{"formula": "Y4Ga5Si2", "sg": "P2/m", "xc": "r2SCAN", "(ρλ)_max (worst transport axis) [×10⁻¹⁶ Ω m²]": 20.8}
{"formula": "tetragonal Al7CuY2", "sg": "P4mm", "xc": "r2SCAN", "free-carrier plasma energy without interband screening [eV]": 3.50, "minimum unscreened plasma energy over polarizations [eV]": 3.31, "lowest bulk plasmon energy [eV]": 14.45, "−ε_1/ε_2 at 633 nm": 0.06, "percentage of solar radiation absorbed by an opaque slab [%]": 37, "luminous transmittance T_lum for a 10 nm thin film [%]": 15}
{"formula": "tetragonal MnCa2O4", "sg": "I4_1/acd", "xc": "r2SCAN+U", "∂E_g/∂p [meV/GPa]": 31.7, "calculated volume deformation potential of the band gap a_V [eV]": -4.96, "calculated slope of the minimum direct gap vs. ln(V/V_0) [eV]": -4.97, "d ln M/d ln V": 0.44, "bulk modulus B [GPa]": 156}
{"formula": "trigonal HgP2", "sg": "P-3m1", "xc": "r2SCAN+rVV10", "modulus of elasticity in shear [GPa]": 16.5, "modulus of elasticity [GPa]": 42.7, "lateral contraction ratio ν": 0.29, "volumetric mass density [g/cm3]": 6.36, "bulk modulus B [GPa]": 28.3, "universal elastic anisotropy (A_U)": 19}
{"formula": "orthorhombic Np2NaS3", "sg": "Immm", "xc": "r2SCAN", "absolute value of the spin moment μ_S at the Np site (SOC included) [Bohr magnetons]": 3.62, "total spin magnetic moment with spin-orbit coupling [μB per formula unit]": 8.45}
{"formula": "LaScNi4Ga2", "sg": "P-6m2", "xc": "r2SCAN", "free-carrier plasma energy without interband screening [eV]": 4.31, "minimum unscreened plasma energy over polarizations [eV]": 2.75, "lowest bulk plasmon energy [eV]": 13.43, "percentage of solar radiation absorbed by an opaque slab [%]": 40, "luminous transmittance T_lum for a 10 nm thin film [%]": 28, "hyperbolic bandwidth [eV]": 0.00}
{"formula": "monoclinic C21H15ClO", "sg": "Cc", "xc": "r2SCAN+rVV10 shifted to the HSE06 gap", "refractive index extrapolated to infinite wavelength": 1.96, "high-frequency dielectric constant": 3.83, "real refractive index (589 nm)": 2.14, "Δn(λ → ∞)": 0.713, "birefringence (λ = 589 nm)": 1.047, "direct absorption onset at α = 1 μm⁻¹ [eV]": 2.92}
{"formula": "tetragonal Ga4Pt4Ba", "sg": "P4_2/nmc", "xc": "r2SCAN", "electronic DOS at the Fermi energy [per eV per atom]": 0.36}
{"formula": "C9H13N3O3", "sg": "P-1", "xc": "r2SCAN+rVV10", "mean Bader atomic volume of carbon [Å3]": 7.8, "mean Bader atomic volume of hydrogen [Å3]": 6.0, "mean Bader atomic volume of oxygen [Å3]": 15.9, "mean Bader atomic volume of nitrogen [Å3]": 12.0}
{"formula": "Cs2PdWSe4", "sg": "Fddd", "xc": "r2SCAN+rVV10", "ΔE_f [eV atom⁻¹]": -0.91}
{"formula": "La10Al4Ge11", "sg": "C2/m", "xc": "r2SCAN", "mean Bader atomic volume of lanthanum [Å3]": 24.0, "mean Bader atomic volume of aluminum [Å3]": 19.3, "mean Bader atomic volume of germanium [Å3]": 27.4}
{"formula": "trigonal PbInBaH", "sg": "P3m1", "xc": "r2SCAN+rVV10", "energy above the convex hull [meV per atom]": 4, "cohesive energy [eV atom⁻¹]": 3.13, "volumetric mass density [g/cm3]": 7.07, "heat of formation with spin-orbit effects included [eV atom⁻¹]": -0.563}
{"formula": "monoclinic PuTl2Br6", "sg": "P2_1/c", "xc": "r2SCAN+U", "on-site magnetic moment m_Pu [Bohr magnetons]": 4.04}
{"formula": "tetragonal PtNi3Ca2P4", "sg": "P-4m2", "xc": "r2SCAN", "reflectance (λ = 450 nm) [%]": 35, "reflectance (λ = 550 nm) [%]": 52, "reflectance (λ = 633 nm) [%]": 58, "reflectance (λ = 650 nm) [%]": 59}
{"formula": "SrMg3Ir", "sg": "P4/nmm", "xc": "r2SCAN", "absorption cross section per particle volume (C_abs/V) for a small sphere immersed in water, 400 to 700 nm [μm²/μm³]": 17, "absorption cross section per particle volume (C_abs/V) for a small sphere immersed in water, 700 to 1350 nm [μm²/μm³]": 14}
{"formula": "hexagonal InSc4C2Sb", "sg": "P-6m2", "xc": "r2SCAN", "remark": "metallic, and in good metals electrons carry most of the heat", "K/G": 1.55, "compressional wave velocity [km s⁻¹]": 6.03, "transverse elastic wave velocity v_t [km s⁻¹]": 3.55, "v_m [km s⁻¹]": 3.94, "Debye temperature [K]": 445, "κ_ph,min [W/(m·K)]": 1.1}